Computed values

At the PBEsol+DMFT level, Ti2GaAl [Fm-3m] (on the lattice of Sc2GaAl) shows a maximum long-time d-shell magnetic moment in the paramagnetic phase of 0.481 μ_B, a largest equal-time local magnetic moment of any d shell of 1.711 μ_B and a quasiparticle mass enhancement of 1.403. At the PBEsol+DMFT level, Hf3Ru6InGa2 [#71] shows a maximum long-time d-shell magnetic moment in the paramagnetic phase of 0.118 μ_B, a largest equal-time local magnetic moment of any d shell of 1.456 μ_B and a quasiparticle mass enhancement of 1.144. At the PBEsol+DMFT level, Co8RhPt [#83] shows a maximum long-time d-shell magnetic moment in the paramagnetic phase of 0.934 μ_B, a largest equal-time local magnetic moment of any d shell of 1.687 μ_B and a quasiparticle mass enhancement of 2.472. According to PBEsol+DMFT, YZrFeAl3 [#160] has a maximum long-time d-shell magnetic moment in the paramagnetic phase of 1.398 μ_B, a largest equal-time local magnetic moment of any d shell of 2.164 μ_B and a quasiparticle mass enhancement of 1.796. According to PBEsol+DMFT, MoIr3 [#194] has a maximum long-time d-shell magnetic moment in the paramagnetic phase of 0.077 μ_B, a largest equal-time local magnetic moment of any d shell of 1.758 μ_B and a quasiparticle mass enhancement of 1.034. At the PBEsol+DMFT level, Ti3MoIr2 [#65] shows a maximum long-time d-shell magnetic moment in the paramagnetic phase of 0.044 μ_B, a largest equal-time local magnetic moment of any d shell of 1.706 μ_B and a quasiparticle mass enhancement of 1.073. At the PBEsol+DMFT level, WNi3In2 [#123] shows a maximum long-time d-shell magnetic moment in the paramagnetic phase of 0.089 μ_B, a largest equal-time local magnetic moment of any d shell of 1.021 μ_B and a quasiparticle mass enhancement of 1.241. At the PBEsol+DMFT level, FeGe2 [I4/mcm] shows a maximum long-time d-shell magnetic moment in the paramagnetic phase of 0.930 μ_B, a largest equal-time local magnetic moment of any d shell of 1.897 μ_B and a quasiparticle mass enhancement of 2.613. At the PBEsol+DMFT level, D022 VPt3 shows a maximum long-time d-shell magnetic moment in the paramagnetic phase of 0.645 μ_B, a largest equal-time local magnetic moment of any d shell of 1.973 μ_B and a quasiparticle mass enhancement of 1.399. At the PBEsol+DMFT level, V2AuC [#166] shows a maximum long-time d-shell magnetic moment in the paramagnetic phase of 0.165 μ_B, a largest equal-time local magnetic moment of any d shell of 1.810 μ_B and a quasiparticle mass enhancement of 1.231. At the PBEsol+DMFT level, TiMnRu2 [#123] shows a maximum long-time d-shell magnetic moment in the paramagnetic phase of 3.234 μ_B and a largest equal-time local magnetic moment of any d shell of 3.484 μ_B. At the PBEsol+DMFT level, VHfS4 [#187] (with the lattice vectors of WHfS4) shows a maximum long-time d-shell magnetic moment in the paramagnetic phase of 0.596 μ_B, a largest equal-time local magnetic moment of any d shell of 1.832 μ_B and a quasiparticle mass enhancement of 1.626. At the PBEsol+DMFT level, CaNbNO2 [#99] shows a maximum long-time d-shell magnetic moment in the paramagnetic phase of 0.030 μ_B and a largest equal-time local magnetic moment of any d shell of 1.451 μ_B. At the PBEsol+DMFT level, titanium(III) nitride (-2% (111) biaxial strain) shows a maximum long-time d-shell magnetic moment in the paramagnetic phase of 0.054 μ_B, a largest equal-time local magnetic moment of any d shell of 1.427 μ_B and a quasiparticle mass enhancement of 1.179. According to PBEsol+DMFT, NbW3CN3 [#38] has a maximum long-time d-shell magnetic moment in the paramagnetic phase of 0.000 μ_B, a largest equal-time local magnetic moment of any d shell of 1.599 μ_B and a quasiparticle mass enhancement of 1.010. According to PBEsol+DMFT, CaFePtSi2 [#119] has a maximum long-time d-shell magnetic moment in the paramagnetic phase of 0.343 μ_B, a largest equal-time local magnetic moment of any d shell of 1.732 μ_B and a quasiparticle mass enhancement of 1.310. At the PBEsol+DMFT level, PdNi2Ga [#123] shows a maximum long-time d-shell magnetic moment in the paramagnetic phase of 0.266 μ_B, a largest equal-time local magnetic moment of any d shell of 1.020 μ_B and a quasiparticle mass enhancement of 1.982. At the PBEsol+DMFT level, Y2Co2In [#71] (with the lattice vectors of Y2Ir2In) shows a maximum long-time d-shell magnetic moment in the paramagnetic phase of 0.417 μ_B, a largest equal-time local magnetic moment of any d shell of 1.509 μ_B and a quasiparticle mass enhancement of 1.534. According to PBEsol+DMFT, rock-salt columbium carbide has a maximum long-time d-shell magnetic moment in the paramagnetic phase of 0.079 μ_B, a largest equal-time local magnetic moment of any d shell of 1.654 μ_B and a quasiparticle mass enhancement of 1.058. At the PBEsol+DMFT level, FePtNi2 [#123] shows a maximum long-time d-shell magnetic moment in the paramagnetic phase of 2.699 μ_B and a largest equal-time local magnetic moment of any d shell of 2.880 μ_B. At the PBEsol+DMFT level, Ti2CrFe [#225] shows a maximum long-time d-shell magnetic moment in the paramagnetic phase of 1.335 μ_B, a largest equal-time local magnetic moment of any d shell of 2.337 μ_B and a quasiparticle mass enhancement of 1.966. According to PBEsol+DMFT, HfTiNS [#160] has a maximum long-time d-shell magnetic moment in the paramagnetic phase of 0.255 μ_B, a largest equal-time local magnetic moment of any d shell of 1.559 μ_B and a quasiparticle mass enhancement of 1.237. At the PBEsol+DMFT level, Fe5Al4Si [#123] (-3% (110) biaxial strain) shows a maximum long-time d-shell magnetic moment in the paramagnetic phase of 0.485 μ_B, a largest equal-time local magnetic moment of any d shell of 1.668 μ_B and a quasiparticle mass enhancement of 1.540. At the PBEsol+DMFT level, Ru2AlSi [#225] shows a maximum long-time d-shell magnetic moment in the paramagnetic phase of 0.026 μ_B, a largest equal-time local magnetic moment of any d shell of 1.376 μ_B and a quasiparticle mass enhancement of 1.115. At the PBEsol+DMFT level, MgPt2Ni [#65] (+4.5% shear, axes [010] and [100]) shows a maximum long-time d-shell magnetic moment in the paramagnetic phase of 0.328 μ_B, a largest equal-time local magnetic moment of any d shell of 1.051 μ_B and a quasiparticle mass enhancement of 1.679. According to PBEsol+DMFT, CrB3 [#166] has a maximum long-time d-shell magnetic moment in the paramagnetic phase of 0.057 μ_B, a largest equal-time local magnetic moment of any d shell of 1.847 μ_B and a quasiparticle mass enhancement of 1.162. At the PBEsol+DMFT level, AgNi2VS4 [#111] (+2.4% axial strain in the [110] direction) shows a maximum long-time d-shell magnetic moment in the paramagnetic phase of 0.455 μ_B, a largest equal-time local magnetic moment of any d shell of 1.764 μ_B and a quasiparticle mass enhancement of 1.972. At the PBEsol+DMFT level, RhGeO4 [Cmmm] (+2% uniaxial strain along [010], other dimensions held) shows a maximum long-time d-shell magnetic moment in the paramagnetic phase of 0.410 μ_B, a largest equal-time local magnetic moment of any d shell of 1.360 μ_B and a quasiparticle mass enhancement of 1.550. According to PBEsol+DMFT, LiFeF4 [Cmmm] has a maximum long-time d-shell magnetic moment in the paramagnetic phase of 4.808 μ_B and a largest equal-time local magnetic moment of any d shell of 4.826 μ_B. According to PBEsol+DMFT, LaZrPd2Ge2 [#164] has a maximum long-time d-shell magnetic moment in the paramagnetic phase of 0.011 μ_B, a largest equal-time local magnetic moment of any d shell of 0.787 μ_B and a quasiparticle mass enhancement of 1.010. At the PBEsol+DMFT level, NiAl4Sn [P4/mmm] shows a maximum long-time d-shell magnetic moment in the paramagnetic phase of 0.027 μ_B, a largest equal-time local magnetic moment of any d shell of 0.951 μ_B and a quasiparticle mass enhancement of 1.029. According to PBEsol+DMFT, Ni2Cl5F3 [#8] (with the lattice vectors of Pd2Cl5F3) has a maximum long-time d-shell magnetic moment in the paramagnetic phase of 1.621 μ_B and a largest equal-time local magnetic moment of any d shell of 1.760 μ_B.